When PbSn2Ge3Si4 (Pm, No. 6) is calculated with TPSS (remark: doubtful: it includes the strain energy of another functional's geometry), the energy of mixing from Sn3Ge3Si4 and Pb3Ge3Si4 in the Cm structure is -0.301 meV/atom.